tin dioxide (Pbca), (001) in-plane biaxial strain of +0.5%; HSE06; longest distance from O to its first shell of neighbours: 2.360 Å; strain normal to the (001) plane: -0.433 %
TiPt2O6 (titanium platinum oxide) (P-31m); PBEsol; calculated smallest direct gap: 0.847 eV
chalcopyrite copper aluminum ditelluride, (001) in-plane biaxial strain of -0.8%; HSE06; calculated smallest direct gap: 2.273 eV; energy relative to the unstrained cell: 0.792 meV/atom; mean in-plane stress, positive in tension: -0.572 GPa; vs experimental value: unstrained CuAlTe2 (I-42d): band gap = 2.06 eV (approximate)
Sc4PAs3 (Cmmm), +1.5% uniaxial strain along [010]; PBEsol; volume: 19.6 Å³/atom
Mg3Nb2O8 (magnesium niobium oxide) (C2/m), -3% uniaxial deformation along [001]; HISS; lowest optical phonon at the zone centre (negative if imaginary): 127.7 cm⁻¹
HfSnO4 (hafnium tin oxide) (Cmmm), (001) in-plane biaxial strain of -3%; DD-r2SCANH; calculated smallest direct gap: 5.311 eV
SrZn2SnGe (strontium zinc tin germanide) (I4mm); PBEsol; calculated band gap: 0.00 eV
Mg4SeTe3 (R3m), -1.6% biaxial strain in the (0001) plane; DSH; calculated band gap: 3.52 eV
ordered Ga0.5Al0.5P (R3m), (0001) in-plane biaxial strain of +1.5%; PET-OMAD-S (machine-learned potential); energy relative to the unstrained cell: 4.928 meV/atom; mean in-plane stress, positive in tension: 2.551 GPa
Fe2AlSi (iron aluminum silicide) (P4/mmm), (100) in-plane biaxial strain of -2.4%; HSE06; volume: 10.3 Å³/atom
LaYCN2O2 (P3m1); SevenNet-l3i5 (machine-learned potential) (remark: without LO-TO splitting); top optical phonon: 2170 cm-1
HfZrTi2N4 (hafnium zirconium titanium nitride) (Pmm2); PBEsol; lowest optical phonon at the zone centre (negative if imaginary): 151.3 cm⁻¹; electron-phonon coupling constant λ: 0.324; electrons' mean free path at 300 K: 9.602 nm
ZrTeHBr (R3m); rVV10; calculated band gap: 1.34 eV
full-Heusler MnCo2Al, (111) in-plane biaxial strain of +1.2%; r2SCAN (remark: without LO-TO splitting); top optical phonon: 358 cm-1
Rh2CuPb (Fm-3m); PBEsol (remark: without LO-TO splitting); top optical phonon: 189 cm-1
Ba-Mg-Cu compound BaMg2Cu2 (I4/mmm), +1.5% uniaxial deformation along [001]; HSE06; lowest optical phonon at the zone centre (negative if imaginary): 88.59 cm⁻¹
LaCo2Ge2 (lanthanum cobalt germanide) (I4/mmm); HSE06; calculated band gap: 0.00 eV
c-indium oxide, (001) in-plane biaxial strain of +1.2%; r2SCAN; calculated smallest direct gap: 1.576 eV; vs experimental value: In2O3 (Ia-3): optical gap = 3.75 eV (undoped)
Sr-Mg-Sc compound SrMg4Sc (F-43m), +0.8% uniaxial deformation along [110]; r2SCAN+D3(BJ); density of states within about 0.2 eV of the Fermi level: 0.729 states/eV per atom; energy relative to the unstrained cell: 0.321 meV/atom; uniaxial stress, positive in tension: 0.478 GPa
Al5InSbAs5 (Cm); MACE-MPA-0 (machine-learned potential); volume: 25.8 Å³/atom
Ba3Lu2O7 (I4/mmm), +2% biaxial strain in the (110) plane, other dimensions held; PBEsol (remark: without LO-TO splitting); top optical phonon: 510 cm-1
W-Pt-Pd compound W2PtPd3 (Pmm2); WC; density of states within about 0.2 eV of the Fermi level: 0.563 states/eV per atom
Hf-Pt-Cu compound HfPt2Cu (P4/mmm); r2SCAN; phonon-limited resistivity at 300 K: 25.6 μΩ cm
Fr2LuInI6 (Fm-3m); r2SCAN (remark: without LO-TO splitting); top optical phonon: 128 cm-1